Simulation summary

Q: What does transition-state theory on RPBE with PBEsol's prefactor give for an isolated Al adatom at a close-packed step edge of V(110) (remark: the same calculation in r2SCAN+rVV10 missed its lab check on barriers; the prefactor is assumed, and may be tenfold off; only a scale, as the barrier is under 3 kT)?
A: The rate per path of descending the step by exchange (400 °C) is 1.8e+11 s⁻¹.

Q: What does r²SCAN-D4/SMD//B3LYP-D4 give for the aqueous reaction H3PO4 + Al(OH)2(NHAlF2(H2O))(H2O) → P(O)(OH)2(OAlF2(H2O)) + Al(OH)2(NH2)(H2O) (undissociated molecules at 1 mol/L in pure water, no explicit solvent) (remark: checked against only a few measurements)?
A: The Gibbs energy of reaction at 25 °C is -62.2 kJ/mol.

Task: estimate the HSE06 result for a Zn–Zn defect pair (Zn$_{Al}$–Zn$_{Al}$) in alpha-Al$_{2}$O$_{3}$ (space group R-3c) (charge 0, spin 1, about Ci symmetry, nucleus: O with 4 Al at 1.87 to 2.01 Å, 2.59 Å from the atom with the most spin, mean of 2 alike) (remark: HSE06, which gave the structure, may spread the hole too far).
Answer: net p spin on the atom (in its PAW sphere) 0.064 electrons

Q: What does r²SCAN on rescaled PBEsol geometries give for an isolated [100] wire in vacuum, 1 nm in diameter, of Ni (space group Fm-3m) (26 atoms per unit cell) (remark: a lower magnetic state may have been missed)?
A: The largest atomic magnetic moment is 0.94 μB, the lowest atomic magnetic moment (negative if opposed to the largest) is 0.72 μB and the net sum of the atomic magnetic moments (per 26-atom cell) is 21.12 μB.

Task: estimate the RPBE on rescaled r²SCAN geometries result for a suspended (110)-oriented film, 1.43 nm in thickness, of ScAl (space group Pm-3m) (6-monolayer film, J ∥ [001], 300 K) (remark: not checked against measurements).
Answer: ballistic conductance per width (Fermi level shifted by -0.2 eV) 6.45 G₀/nm, ballistic conductance per width (Fermi level shifted by -0.1 eV) 6.48 G₀/nm, ballistic conductance per width (Fermi level shifted by +0.1 eV) 7.75 G₀/nm and ballistic conductance per width (Fermi level shifted by +0.2 eV) 8.55 G₀/nm

Task: estimate the HSE06 result for As replacing Ga near the interface between an Al$_{2}$O$_{3}$ overlayer and In$_{0.5}$Ga$_{0.5}$As(110) (9.1 Å toward the In$_{0.5}$Ga$_{0.5}$As interior from interface 2, at the lower (110) face of In$_{0.5}$Ga$_{0.5}$As against Al$_{2}$O$_{3}$, 4 As neighbour shell) (remark: one site in one model; shallow levels aren't counted).
Answer: stable charge with the Fermi level at the VBM of In0.5Ga0.5As 2 e and stable charge with the Fermi level at the CBM of In0.5Ga0.5As 1 e

Task: estimate the r²SCAN result for the Σ7 (111) twist GB in fcc Cu containing Ta (segregant areal density 0.86 nm^-2) (remark: this method missed its lab check).
Answer: segregation energy from its most stable site in bulk Cu (negative if bound) (most stable site) -0.34 eV

Q: What does transition-state theory with Eckart tunneling on r²SCAN-D4//ωB97X-D3(BJ) give for the gas-phase protolysis RuCp2 + CH3SH → Ru(CH3S)Cp + CpH (remark: the same calculation in ωB97M-V missed its lab check on rates; part of the path wasn't followed, so the barrier may be higher)?
A: The log10 of the rate constant in cm³ molecule⁻¹ s⁻¹ (100 °C, high-pressure limit) is -35.1, the log10 of the rate constant in cm³ molecule⁻¹ s⁻¹ (200 °C, high-pressure limit) is -29.3, the log10 of the rate constant in cm³ molecule⁻¹ s⁻¹ (300 °C, high-pressure limit) is -25.9 and the log10 of the rate constant in cm³ molecule⁻¹ s⁻¹ (400 °C, high-pressure limit) is -23.8.

Q: What does binary-encounter-Bethe (BEB) theory on G0W0 levels//ωB97X-D3(BJ) give for gaseous TiCpCl2 (name: dichloro(cyclopentadienyl)titanium) (remark: not checked against measurements)?
A: The total electron-impact ionization cross section at 70 eV is 22.1 Å², the total electron-impact ionization cross section at 100 eV is 21.3 Å², the total electron-impact ionization cross section at 200 eV is 16.8 Å², the total electron-impact ionization cross section at 500 eV is 9.78 Å² and the total electron-impact ionization cross section at 1000 eV is 5.92 Å².

Q: What does transition-state theory on PBEsol with r²SCAN+rVV10's prefactor give for a lone Co adatom on stepped Au(111) at the B step (triangular microfacet) (remark: the same calculation in r2SCAN+rVV10 missed its lab check on barriers; the prefactor is assumed, and may be tenfold off; only a scale, as the barrier is under 3 kT)?
A: The rate per path of descending the step by exchange (250 °C) is 1.8e+11 s⁻¹ and the rate per path of descending the step by exchange (400 °C) is 2.9e+11 s⁻¹.

Q: What does RPBE//rev-vdW-DF2 give for the reaction CH3NC(CH2)N* → CH3NC(CH)N* + H* on Al/Cu-terminated θ-CuAl2(101)?
A: The activation barrier from the adsorbed reactant is 1.07 eV.

Q: What does HSE06 give for an O vacancy holding one H (charge 0; as H on metal; the missing O was bonded to 2 In and 1 Ga; nearest metals In at 2.1 Å, Ga at 2.2 Å, In at 2.4 Å, Zn at 3.8 Å and In at 3.9 Å) in amorphous In-Ga-Zn oxide (In:Ga:Zn = 10:1:1) (remark: not checked against measurements; a learned potential made the glass; it may ionize in a larger cell)?
A: The energy relative to the mean of the two neighbouring charge states (positive if this form is never stable) is 1.29 eV.